Computed values

r2SCAN+D3(BJ) gives HfTiS4 (P-3m1) (+2% biaxial strain in the (0001) plane) a lowest optical phonon at the zone centre (negative if imaginary) of 28.99 cm⁻¹. MACE-MPA-0 (machine-learned potential) gives famatinite-type Ga₃AlAs₄ (+3% axial strain in the [100] direction) a lowest optical phonon at the zone centre (negative if imaginary) of 84.65 cm⁻¹. rigid-ion Morse (force field) gives trigonal TiO₂ (No. 152) a lowest optical phonon at the zone centre (negative if imaginary) of 23.93 cm⁻¹. PET-OMat-S (machine-learned potential) predicts that tetragonal Hf₂Ti₂NbN₅ (No. 107) has a lowest optical phonon at the zone centre (negative if imaginary) of 74.31 cm⁻¹. MACE-MPA-0 (machine-learned potential) predicts that orthorhombic RuGe₂ (No. 64) has a lowest optical phonon at the zone centre (negative if imaginary) of 26.65 cm⁻¹. DFT (PBE) gives hexagonal IrCu (No. 187) (+2.25% (0001) biaxial strain, out-of-plane dimension fixed) a lowest optical phonon at the zone centre (negative if imaginary) of 86.71 cm⁻¹. MACE-MPA-0 (machine-learned potential) predicts that HfVO4 (R-3m) has a lowest optical phonon at the zone centre (negative if imaginary) of 94.81 cm⁻¹. PET-OMat-S (machine-learned potential) predicts that triclinic PbGe₂Te₂Se (No. 1) has a lowest optical phonon at the zone centre (negative if imaginary) of 39.99 cm⁻¹. DFT (PBE) gives alpha-Mg (pressure: 4 GPa) a lowest optical phonon at the zone centre (negative if imaginary) of 163.4 cm⁻¹. MACE-MPA-0 (machine-learned potential) gives tetragonal Sr₃Ti₂SnO₉ (No. 123) a lowest optical phonon at the zone centre (negative if imaginary) of -166.7 cm⁻¹. DFT (PBEsol) gives cubic Cs₂AgScF₆ (No. 225) a lowest optical phonon at the zone centre (negative if imaginary) of 66.33 cm⁻¹. PET-OMat-S (machine-learned potential) predicts that hexagonal Ca₂CuS₃ (No. 174) has a lowest optical phonon at the zone centre (negative if imaginary) of -66.40 cm⁻¹.